Calculated properties

At the PET-OMat-S (machine-learned potential) level, cubic NiFe in Pm3̄m shows a formation energy of 0.08 eV per atom.
At the PBEsol level, monoclinic AgIn₄AuSn₄ in C2 ((010) biaxial strain, ε = +0.8%) (remark: doubtful) shows a density of states within about 0.2 eV of the Fermi level of 0.461 states/eV per atom and an energy relative to the unstrained cell of 0.586 meV/atom.
According to PBEsol, tetragonal In₃P₂As in I4̄m2 has a formation energy of -0.20 eV per atom.
According to LDA, trigonal Y₂NAs in P3m1 has a volume of 23.4 Å³ per atom.